With r2SCAN, we obtain for Y3IrPt2In2Sn [Amm2] a V/N of 21.5 Å³ per atom.
Calculations on Ce$_{2}$PoO$_{2}$ [#139] with r2SCAN yield a V/N of 22.3 Å³ per atom.
Calculations on Ca$_{2}$Nb$_{2}$O$_{7}$ [#12] with r2SCAN yield a conduction-band effective mass of 3.80 m0.
Calculations on C$_{7}$H$_{9}$Br$_{4}$NTi [#41] with r2SCAN+rVV10 yield an elastic stiffness constant C$_{44}$ of 6.1 GPa, an elastic stiffness constant C$_{55}$ of 0.3 GPa and an elastic stiffness constant C$_{66}$ of 0.5 GPa.
Calculations on Ti4AlGeN2 [P-6m2] with r2SCAN yield an elastic stiffness constant C$_{11}$ of 314 GPa, an elastic stiffness constant C$_{12}$ of 86.9 GPa, an elastic stiffness constant C$_{13}$ of 113 GPa, an elastic stiffness constant C$_{33}$ of 320 GPa and an elastic stiffness constant C$_{44}$ of 136 GPa.
Calculations on NbVO4 [C2/m] with HSE06 yield a computed smallest direct gap of 2.89 eV.
Calculations on Rb2MgSnS4 [I-4] with r2SCAN+rVV10 yield an electron DOS effective mass of 0.44 m0, an effective density of states in the conduction band at 300 K of 7.4e+18 cm^-3, an energy separation between the two lowest conduction bands of 1.56 eV, a hole effective mass m$_{h}$* of 1.6 m0, a hole density-of-states effective mass of 1.5 m0 and an effective valence band density of states (300 K) of 4.8e+19 cm^-3.
With HSE06, we obtain for BaInN [#12] a computed E$_{g}$ of 0.00 eV.
Calculations on La$_{3}$Pd$_{2}$Au$_{4}$ [#12] with r2SCAN yield a wavelength of the dip in reflectivity of 580 nm and a reflectance at the dip of 34 %.
Calculations on Ba$_{2}$SrGaO [#123] with r2SCAN+rVV10 yield a V/N of 29.9 Å³ per atom.
Calculations on FePt$_{6}$Ga [#123] with r2SCAN yield a magnitude of the spin contribution to the iron magnetic moment in the presence of SOC of 3.62 μ_B.
With r2SCAN + spin-orbit coupling, we obtain for TlBa$_{2}$O$_{3}$Br [#129] a VB spin splitting of 0.00 meV, a spin-splitting parameter α of the valence band of 0.00 eV Å, a conduction band spin-splitting energy of 0.00 meV and a spin-splitting parameter α of the conduction band of 0.00 eV Å.
Calculations on ZrCrPt$_{6}$ [#123] with r2SCAN yield a zirconium 4d density of states at the Fermi energy per eV per zirconium atom of 0.27, a chromium 3d density of states at the Fermi energy per eV per chromium atom of 1.45 and a platinum 5d density of states at the Fermi energy per eV per platinum atom of 0.80.
Calculations on CaAg2Ge [P4/nmm] with r2SCAN yield a color coordinate L* of 82, a CIE a* of 1, a colour coordinate b* of -1 and a chroma in the CIE L*a*b* colour space of 2.
With HSE06, we obtain for CaHfPt$_{2}$As$_{2}$ [#194] a computed E$_{g}$ (with SOC) of 0.00 eV.
Calculations on Y$_{2}$AgAu$_{4}$Ga$_{3}$ [#115] with r2SCAN yield an elastic stiffness constant C$_{11}$ of 104 GPa, an elastic stiffness constant C$_{12}$ of 103 GPa, an elastic stiffness constant C$_{13}$ of 100 GPa, an elastic stiffness constant C$_{33}$ of 146 GPa, an elastic stiffness constant C$_{44}$ of 14.1 GPa and an elastic stiffness constant C$_{66}$ of 28.9 GPa.
With r2SCAN, we obtain for ordered Ba$_{0.5}$Ca$_{1.5}$Zn [#12] a Zn–Zn nearest-neighbor distance of 2.56 Å, a minimum calcium–zinc bond distance d$_{min}$ of 3.04 Å and a minimum barium–zinc bond distance d$_{min}$ of 3.39 Å.
Calculations on In2Se2S [I41md] with r2SCAN+rVV10 yield a compression modulus of 20 GPa.
With r2SCAN+U, we obtain for Tl$_{2}$Cu$_{3}$RhF$_{12}$ [#12] an E$_{f}$ of -1.89 eV/atom.
With r2SCAN shifted to the HSE06 gap, we obtain for NaCuPS4 [I4/mcm] a computed onset energy in excess of the band gap E$_{g}$ of 0.11 eV, a direct-transition absorption onset at α = 10 × 10⁴ cm⁻¹ of 1.83 eV, a direct optical absorption coefficient α at λ = 589 nm of 55 per μm and an ideal PCE at 0.5 μm absorber thickness (direct transitions only) of 19.5 %.
Calculations on Ti$_{5}$Ru$_{6}$Sn [#71] with r2SCAN yield a density of states at the Fermi level with spin-orbit coupling of 0.12 per eV per atom.
With r2SCAN, we obtain for PbSbO$_{2}$At [#63] a main component V$_{zz}$ of the EFG tensor at Pb of -2.66 ×10²¹ V/m², an EFG asymmetry parameter η at the Pb site of 0.95, a main component V$_{zz}$ of the EFG tensor at Sb of -25.0 ×10²¹ V/m², an EFG asymmetry parameter η at the Sb site of 0.24, a Sb quadrupolar coupling constant C$_{Q}$ (absolute value) of 328 MHz and a max. NQR freq. (Sb) of 97.3 MHz.
With r2SCAN+rVV10, we obtain for SBr3Cl [Pmn21] a minimum sulfur–chlorine bond distance d$_{min}$ of 2.02 Å, a minimum sulfur–bromine bond distance d$_{min}$ of 2.32 Å and a Br–Br nearest-neighbor distance of 2.72 Å.
With r2SCAN, we obtain for Ta$_{2}$Rh$_{2}$Pt [#12] an optical reflectivity R at 450 nm of 55 %, an optical reflectivity R at 550 nm of 56 %, an optical reflectivity R at 633 nm of 57 % and an optical reflectivity R at 650 nm of 57 %.